Simulation summary

According to GGA-PBEsol, K3Ta2NbO9 (potassium tantalum niobium oxide) (P4/mmm, tetragonal) (biaxial ε_∥ = +1%, (110) plane) has a lattice constant a of 3.994 Å, a lattice constant c of 12.08 Å, a density of 6.170 g/cm³, a mean distance to the nearest neighbour of 2.161 Å, a shortest distance from O to its first shell of neighbours of 1.997 Å and a longest distance from O to its first shell of neighbours of 2.017 Å.
According to GGA-PBEsol, Al6Se7 (aluminum selenide) (P2_1/m, monoclinic) has a volume of 20.6 Å³ per atom.
According to GGA-PBEsol, hexagonal La2O3 (P-3m1, trigonal) (biaxial ε_∥ = -3%, (0001) plane) has a static dielectric constant of 23.9. As measured, unstrained La2O3 (P-3m1) has a static permittivity of 30 (approximate).
According to PBEsol0, Sr6CN2Se (P4/mmm, tetragonal) has a calculated band gap of 1.12 eV.